DFT results

Na₄CO₄ [I4̄2m, tetragonal] | HSE | magnetic moment per atom 0.00 Bohr magnetons per atom